First-principles data

| Formula | Symmetry | Case | Functional | Remark | Calculated E_gap [eV] | measured |
|---|---|---|---|---|---|---|
| Mg4CuGaO6 | P2/m | at 2 GPa | hybrid DFT (HSE06) | - | 2.14 | - |
| SrHfO3 | R3m | on the lattice of SrTiO3 | LAK | doubtful | 4.85 | unstrained SrHfO3 (cubic perovskite, Pm-3m): band gap 6.1 eV |
| Sn2GeSiO8 | P2/m | +4.5% biaxial strain in the (001) plane | HSE06@PBE | - | 2.68 | - |
| LaGd₃O₆ | Pm | - | PBE+U | - | 3.83 | - |